SrPd₂(111)/WSe₂(0001) junction by r2SCAN+rVV10 (remark: this method failed a lab check: work of separation) => interfacial work of separation 0.978 J/m^2
TeO₂(101)/Ba₂SnO₄(001) junction by r2SCAN+rVV10 => interfacial work of separation 0.848 J/m^2, minimum interfacial distance 1.93 Å, interface dipole potential 2.20 eV